First-principles data

## Al4Ta2C5 in C2/m, neutral C vacancy (next to 4 Al), 33-atom cell
DFT (r2SCAN) results
average DOS within approximately ±0.4 eV of the Fermi level: 0.124 states/eV per atom

## Sr2Mn3As2O2 in No. 12, point defect Sb_{As}, 1/8 substitution
hybrid DFT (HSE06) results
average DOS within approximately ±0.4 eV of the Fermi level: 0.125 states/eV per atom
spin polarization ratio near the Fermi energy: -22.58 %
net spin magnetization integrated over the cell: 58.74 μB
max. atomic spin moment ms: 4.532 μB

## WVS2Se2 in No. 6
DFT (r2SCAN) results
average DOS within approximately ±0.4 eV of the Fermi level: 0.185 states/eV per atom
spin polarization ratio near the Fermi energy: -43.77 %
max. atomic spin moment ms: 0.971 μB

## Hf4GaAsN2 in No. 187, point defect Ga_{Hf} (q = 0) (site 2 of 2), 32-atom host supercell
MS-PBEl results
average DOS within approximately ±0.4 eV of the Fermi level: 0.324 states/eV per atom

## Ca5InGa2 in Fmmm, neutral Ca vacancy (14-fold site), 32-atom cell
DFT (r2SCAN) results
average DOS within approximately ±0.4 eV of the Fermi level: 0.701 states/eV per atom

## AlB3PSb3 in Pm
DFT (PBEsol) results
average DOS within approximately ±0.4 eV of the Fermi level: 0.193 states/eV per atom

## LuNi4Cd in F-43m
BEEF-vdW results
average DOS within approximately ±0.4 eV of the Fermi level: 0.933 states/eV per atom

## Ti4P3 in I-43d, neutral Ti interstitial, 28-atom cell
rVV10 results
average DOS within approximately ±0.4 eV of the Fermi level: 0.705 states/eV per atom

## VCrIr6 in P-6m2
DFT (r2SCAN) results
average DOS within approximately ±0.4 eV of the Fermi level: 0.620 states/eV per atom

## Ti3Nb2Al2 in No. 166, point defect Al_{Ti} (q = 0) (next to 4 Al, 6 Nb and 4 Ti), 28-atom host supercell
hybrid DFT (HSE06) results
average DOS within approximately ±0.4 eV of the Fermi level: 0.699 states/eV per atom

## HfTaSSe3 in No. 156, point defect Ta_{Hf} (q = 0), 24-atom host supercell
DFT (LDA) results
average DOS within approximately ±0.4 eV of the Fermi level: 0.438 states/eV per atom

## Hf2Si in No. 140, point defect Pd_{Si}, 1/8 substitution
LDA (VWN) results
average DOS within approximately ±0.4 eV of the Fermi level: 0.663 states/eV per atom